crystal; method; remark; log₁₀(k_1/s⁻¹), forward step, per site with θ = 1 for each adsorbed reactant, T = 200 °C; log₁₀(k_1/s⁻¹), forward step, per site with θ = 1 for each adsorbed reactant, T = 300 °C; log₁₀(k_1/s⁻¹), forward step, per site with θ = 1 for each adsorbed reactant, T = 400 °C; log10 of the reverse reaction rate per site in s⁻¹ at unit coverages and 300 °C
the reaction cyclo[CCHCH(O)CHCH]* + O* → cyclo[CCCH(O)CHCH]* + OH* on Ru(10-11); harmonic transition-state theory on r²SCAN+rVV10//rev-vdW-DF2; "the same calculation in rev-vdW-DF2 missed its lab check on barriers; the barrier may be too low, as DFT didn't follow the whole path"; -4.7; -1.6; 0.6; 5.1